Crystal	Symmetry	Theory	Theoretical band gap with SOC [eV]
Hg₄SSe₂Te	I-42m, tetragonal	hybrid DFT (HSE06)	0.00
Pd₂SbSn	Pbcm, orthorhombic	DFT (r2SCAN)	0.00
Al₃Pd₁₂Ta	P4/mmm, tetragonal	DFT (r2SCAN)	0.00
C₂Hf₄SnZn	P-6m2, hexagonal	DFT (r2SCAN)	0.00
AgAu₂Mg₈	C2/m, monoclinic	DFT (r2SCAN)	0.00
Fe₅IrRh₄	P4/mmm, tetragonal	DFT (r2SCAN)	0.00
CuO₁₆W₄Zn₃	P2, monoclinic	hybrid DFT (HSE06)	3.13
AuHfPdSc	F-43m, cubic	DFT (r2SCAN)	0.00